First-principles data

## decomposition of surface-bound CH$_{3}$CH$_{2}$OH to surface-bound CH$_{3}$CH$_{2}$O and H on Mo(110) with 5.3 coadsorbed I atoms per nm², 1.12 nm² cell
rev-vdW-DF2 results
remark: this method missed its lab check on clean surfaces' barriers; the layer rearranges into a higher form than its reference, and a lower one may exist; any barrier to entering the layer is left out
E$_{TS}$ relative to the gas-phase reactant: -0.32 eV

## reaction Rh(CH2CHCHCH2)(Cp)* → Rh(CH2CHCHCH2)* + (Cp)* on Rh(111) precovered with 10.2 O per nm², 1.57 nm² cell
rev-vdW-DF2 results
remark: this method missed its lab check on clean surfaces' barriers; the saddle has no imaginary mode on a rigid slab
E$_{TS}$ relative to the gas-phase reactant: -1.40 eV
ΔE$_{TS}$ relative to the clean surface (gas-phase reference for both): 1.44 eV